When Ge2SbO6 (space group #162) is calculated with r2SCAN+rVV10, the E_form is -1.7 eV/atom.